Simulation summary

ScZr3C4 (space group Pm-3m), (100) surface by DFT-r2SCAN (remark: on the ScZrC2 side of (100), with the saddle 0.08 eV below the gas) -> barrier to splitting gaseous NH3 in r2SCAN 0.00 eV
Y5GaTe4 (space group C2/m), (31-2) surface by DFT-r2SCAN (remark: on (31−2), with the saddle 0.11 eV below the gas) -> barrier to splitting gaseous NH3 in r2SCAN 0.00 eV
HfCu$_6$Ga$_6$ (space group Immm, #71), (101) face by DFT-r2SCAN (remark: on the HfCu2Ga2 side of (101), with the saddle 0.40 eV below the gas) -> barrier to splitting gaseous NH3 in r2SCAN 0.00 eV
Ba$_4$GeO$_3$ (space group Cmcm, #63), (110) face by DFT-r2SCAN (remark: on (110), with the saddle 0.40 eV below the gas) -> barrier to splitting gaseous NH3 in r2SCAN 0.00 eV
Nb4C3 (space group Cmmm), (201) surface by DFT-r2SCAN (remark: on (201), next to Nb) -> barrier to splitting gaseous NH3 in r2SCAN 0.04 eV, barrier to splitting adsorbed NH3 in r2SCAN 0.99 eV, transition-state energy for splitting NH3 in r2SCAN 0.04 eV, energy of NH3's fragments side by side in r2SCAN -1.56 eV
Y$_5$GaS$_4$ (space group I4/m, #87), (310) face by DFT-r2SCAN (remark: on (310), N next to Y, H to Ga and Y) -> barrier to splitting gaseous NH3 in r2SCAN 0.01 eV, barrier to splitting adsorbed NH3 in r2SCAN 0.92 eV, transition-state energy for splitting NH3 in r2SCAN 0.01 eV, energy of NH3's fragments side by side in r2SCAN -0.86 eV
ThAu$_2$Al$_2$ (space group P4/nmm, #129), (112) face by DFT-r2SCAN (remark: on (112), with the saddle 0.26 eV below the gas) -> barrier to splitting gaseous NH3 in r2SCAN 0.00 eV
MgMnSi (space group P4/nmm, #129), (001) face by DFT-r2SCAN (remark: on (001), N next to Mg, H to Si) -> barrier to splitting gaseous NH3 in r2SCAN 0.12 eV, barrier to splitting adsorbed NH3 in r2SCAN 1.13 eV, transition-state energy for splitting NH3 in r2SCAN 0.12 eV, energy of NH3's fragments side by side in r2SCAN -0.15 eV
YNi$_4$Si (space group Cmmm, #65), (001) face by DFT-r2SCAN (remark: on the YNi2 side of (001), with the saddle 0.18 eV below the gas) -> barrier to splitting gaseous NH3 in r2SCAN 0.00 eV
ThCuGeN (space group P4/nmm), (102) surface by DFT-r2SCAN (remark: on (102), with the saddle 0.27 eV below the gas) -> barrier to splitting gaseous NH3 in r2SCAN 0.00 eV
NiAs-type TiSb (space group P63/mmc), (10-10) surface by DFT-r2SCAN (remark: on (10−10), with the saddle 0.46 eV below the gas) -> barrier to splitting gaseous NH3 in r2SCAN 0.00 eV
Sc$_2$NSe (space group R-3m, #166), (11-20) face by DFT-r2SCAN (remark: on (11−20), with the saddle 0.82 eV below the gas) -> barrier to splitting gaseous NH3 in r2SCAN 0.00 eV